Computed values

Crystal & Space group & Case & Theory & Remark & Result \\
\hline
C4Si & R-3m, no. 166 & neutral vacant C site (site 4 of 4), C-rich environment, 70 atoms per supercell & PBE & doubtful: it includes the strain energy of another functional's geometry & energy of formation 4.01 eV \\
Pd5Ni & P-3m1 & (10-10) surface, 9.6 Å film & PBE & - & mean distance to the closest neighbouring atom 2.637 Å; film thickness (nucleus to nucleus) 8.731 Å; minimum interatomic distance 2.514 Å \\